r2SCAN+rVV10 run on chalcopyrite CGSe (space group I4̄2d, No. 122) finished: density-of-states mass of the electrons = 0.08 mₑ, density-of-states mass of the holes = 0.72 mₑ, electrons' least distance to the next band, among the states near their edge = 1.40 eV, electron mass in the lightest direction = 0.09 mₑ, electron mass in the heaviest direction = 0.09 mₑ, distance from the electrons' edge to the other spin's = 0.00 eV
the study of doping limits (r2SCAN, against HSE06's band edges) run on Ga27Sb26N (space group P1) finished: n-type doping limit below the conduction-band bottom = 0.57 eV, p-type doping limit above the valence-band top = 0.27 eV